Calculated properties

compound & space group & case & functional & remark & result \\
\hline
4H-carborundum & - & Ti(Si)-As(Si) associate, ground-state structure at each charge state q & DD-r2SCAN & not checked against measurements & lowest principal value of the elastic dipole (positive if it expands the crystal) (charge 0) 9.1 eV; middle principal value of the elastic dipole (positive if it expands the crystal) (charge 0) 14.3 eV; highest principal value of the elastic dipole (positive if it expands the crystal) (charge 0) 16.8 eV \\
monoclinic hafnium dioxide & P21/c & Li(i)-In(Hf) associate, ground-state structure at each charge state q & DD-r2SCAN & not checked against measurements & lowest principal value of the elastic dipole (positive if it expands the crystal) (charge 0) 1.9 eV; middle principal value of the elastic dipole (positive if it expands the crystal) (charge 0) 4.5 eV; highest principal value of the elastic dipole (positive if it expands the crystal) (charge 0) 11.0 eV \\
rutile germanium oxide & P42/mnm & Va(Ge)-Hf(Ge) associate, in the most stable geometry along its diffusion pathway & DFT (r2SCAN) & a rival form or path lies close; not checked against measurements & lowest principal value of the elastic dipole (positive if it expands the crystal) (charge -4, Fermi level at the valence band top) 20.9 eV; middle principal value of the elastic dipole (positive if it expands the crystal) (charge -4, Fermi level at the valence band top) 31.8 eV; highest principal value of the elastic dipole (positive if it expands the crystal) (charge -4, Fermi level at the valence band top) 35.2 eV \\
baddeleyite (zirconium oxide) & - & Cl(O)-Ca(Zr) associate, ground-state structure at each charge state q & hybrid DFT (HSE06) & not checked against measurements & lowest principal value of the elastic dipole (positive if it expands the crystal) (charge -1, Fermi level at the valence band top) 3.9 eV; middle principal value of the elastic dipole (positive if it expands the crystal) (charge -1, Fermi level at the valence band top) 16.0 eV; highest principal value of the elastic dipole (positive if it expands the crystal) (charge -1, Fermi level at the valence band top) 32.1 eV \\